First-principles data

According to r2SCAN+D3(BJ), ordered PtSe$_{1.4}$Te$_{0.6}$ in Cm, monoclinic has a lattice parameter a of 12.24 Å, a unit-cell edge length b of 3.837 Å and a c-axis length of 14.25 Å. At the r2SCAN level, ruthenium-site platinum (site 1 of 2) in 9R-BaRuO$_{3}$ in R$\bar{3}$m, rhombohedral (substituted fraction x = 1/6) shows a lattice parameter a of 5.746 Å, a c-axis length of 21.89 Å, an average distance from the dopant site to its 6 nearest neighbors of 2.026 Å and a relative change in volume per atom of 1.377 %. At the r2SCAN level, aluminum-site silicon (next to 4 Al, 2 Nb and 6 Ti) in Ti$_{5}$NbAl$_{6}$ in Immm, orthorhombic (substituted fraction x = 1/18) shows a lattice parameter a of 3.967 Å, a unit-cell edge length b of 8.124 Å, a c-axis length of 11.93 Å, an average distance from the dopant site to its 12 nearest neighbors of 2.799 Å and a relative change in volume per atom of -0.715 %. According to r2SCAN, selenium-site tellurium (site 1 of 3) in Cd$_{2}$Hg$_{2}$SSe$_{3}$ in Pm, monoclinic (substituted fraction x = 1/12) has a lattice parameter a of 7.068 Å, a unit-cell edge length b of 4.326 Å, a c-axis length of 7.494 Å, an average distance from the dopant site to its 4 nearest neighbors of 2.802 Å and a relative change in volume per atom of 1.224 %. According to HSE06, AgAuInAlTe$_{4}$ in C2, monoclinic has a lattice parameter a of 8.892 Å, a unit-cell edge length b of 12.95 Å, a c-axis length of 6.287 Å, a mass density of 6.209 g cm⁻³, a ⟨d$_{NN}$⟩ of 2.699 Å and a mean separation ⟨d⟩ between silver and its 4 closest neighbors of 2.783 Å. According to r2SCAN, LaIrSb in P31m, trigonal has a lattice parameter a of 7.543 Å and a c-axis length of 4.234 Å. At the r2SCAN level, InGaAl4Sb6 in P1 shows a lattice parameter a of 4.405 Å, a unit-cell edge length b of 7.644 Å and a c-axis length of 11.64 Å. At the r2SCAN level, Pt$_{3}$SeTe$_{5}$ in P31m, trigonal shows a lattice parameter a of 6.926 Å, a c-axis length of 5.478 Å, a mass density of 9.502 g cm⁻³, a ⟨d$_{NN}$⟩ of 2.650 Å and a minimum interatomic distance of 2.595 Å.